First-principles data

* K3Cl2I in P-6m2, no. 187: MACE-MPA-0 (machine-learned potential) E_f -1.86 eV per atom
* GaCuK2Cl6 in Fm-3m, no. 225: PBE+D4 (remark: doubtful: it includes the strain energy of another functional's geometry) E_f -1.41 eV per atom
* ordered Sn0.4Si0.6C in R3m, no. 160: r2SCAN+rVV10 (remark: doubtful: it includes the strain energy of another functional's geometry) E_f 0.68 eV per atom
* Co5SiC2 in I4/mcm, no. 140: PBE E_f 0.17 eV per atom
* Y2Se2Te in I-4m2, no. 119: SevenNet-0 (machine-learned potential) E_f -1.53 eV per atom
* IrCo3GeSi3 in R3: SevenNet-l3i5 (machine-learned potential) E_f -0.52 eV per atom
* WZrC in P3m1, no. 156: PBE E_f -0.38 eV per atom
* CuS2 in Pnnm, no. 58: PET-OMat-S (machine-learned potential) (remark: doubtful: it includes the strain energy of another functional's geometry) E_f -0.10 eV per atom